{"formula": "CsHgSiTe3", "sg": "No. 12", "xc": "r²SCAN+rVV10", "field gradient Vzz (Hg) [×10²¹ V/m²]": -45.7, "field gradient's asymmetry (Hg)": 0.23}
{"formula": "Y2Ir", "sg": "No. 62", "xc": "DFT-r2SCAN", "field gradient Vzz (Ir) [×10²¹ V/m²]": 9.14, "field gradient's asymmetry (Ir)": 0.14, "quadrupole coupling size (Ir) [MHz]": 180, "highest NQR line (Ir) [MHz]": 90.4}
{"formula": "IrTe8I5", "sg": "No. 2", "xc": "r²SCAN+rVV10", "field gradient Vzz (Ir) [×10²¹ V/m²]": 3.99, "field gradient's asymmetry (Ir)": 0.67, "quadrupole coupling size (Ir) [MHz]": 78.7, "highest NQR line (Ir) [MHz]": 42.2}
{"formula": "La3Pt2Ga3", "sg": "No. 63", "xc": "DFT-r2SCAN", "field gradient Vzz (Pt) [×10²¹ V/m²]": 40.2, "field gradient's asymmetry (Pt)": 0.08}